* Sr2GaTaO6 (Fm-3m): hybrid DFT (HSE06) theoretical smallest direct band-gap energy Eg,dir 5.59 eV, bandgap calculated with spin–orbit coupling (SOC) 5.49 eV, theoretical spin-orbit-corrected direct band-gap energy 5.49 eV
* Fe2 Ge1 O5 (Cmcm): r2SCAN+U shifted to the HSE06 gap photon energy at which the direct absorption coefficient reaches 1 μm⁻¹ 3.81 eV, theoretical energy difference ΔE (absorption onset minus band gap) 0.19 eV, photon energy at which the direct absorption coefficient reaches 10 μm⁻¹ 4.07 eV, direct absorption coefficient at 589 nm 0.00 per μm, η_max of an ideal 0.5 μm thick solar cell (direct transitions only) 0.3 %
* V7Ga (I4/mmm): DFT (r2SCAN) real part ε1 of the complex permittivity for 633 nm light -0.10, ε″(633 nm) 23
* Co1 Se3 Tl1 U1 (Cmcm): r2SCAN+rVV10 effective mass of electrons 3.10 m_0
* Na2Cu2Si4O11·2H2O (P-1): r2SCAN+U Cu NQCC (absolute value) 77.4 MHz, highest-frequency Cu NQR line 38.7 MHz
* C22H18CuLu2N2O18 (P-1): r2SCAN+rVV10 shifted to the HSE06 gap photon energy at which the direct absorption coefficient reaches 1 μm⁻¹ 4.68 eV, theoretical energy difference ΔE (absorption onset minus band gap) 0.56 eV, photon energy at which the direct absorption coefficient reaches 10 μm⁻¹ 5.44 eV, direct absorption coefficient at 589 nm 0.00 per μm, η_max of an ideal 0.5 μm thick solar cell (direct transitions only) 0.0 %
* La1 O7 U2 (P2_1/m): r2SCAN+U ΔHf -3.48 eV/atom
* Mg1 Ni1 Sc1 Zn1 (F-43m): DFT (r2SCAN) reflectance dip wavelength 520 nm, minimum reflectance of the dip 40 %
* NaPuO3 (Pnma): r2SCAN+U magnetization 0.51 T
* F8 H2 K1 Tc1 (P-1): r2SCAN+rVV10 average volume per atom 13.3 Å3/atom
* Fr1 O8 Sb1 V2 (P-3): DFT (r2SCAN) avg. Bader vol. (Fr) 40.3 Å3, avg. Bader vol. (V) 7.8 Å3, avg. Bader vol. (Sb) 8.7 Å3, avg. Bader vol. (O) 17.4 Å3
* Si3 Ti1 V4 (I4/mcm): DFT (r2SCAN) bulk modulus B 139 GPa
* Pt2Zn3In2 (P63/mmc): DFT (r2SCAN) theoretical VBM–CBM gap 0.00 eV
* La1 N1 Ni1 P1 (P4/nmm): DFT (r2SCAN) plasma frequency ωp 3.51 eV, rms band velocity at the Fermi level 4.48 ×10⁵ m/s, figure of merit ρ0λ 18.7 ×10⁻¹⁶ Ω m², minimum plasma frequency 2.49 eV, maximum plasma energy ħω_p 3.92 eV, figure of merit ρλ along the optimal transport axis 15.6 ×10⁻¹⁶ Ω m²
* Br1 I1 Pb1 (Pnma): r2SCAN+rVV10 bulk modulus B 19 GPa
* Cl9 Rb1 W3 (P-3): hybrid DFT (HSE06) theoretical VBM–CBM gap 1.41 eV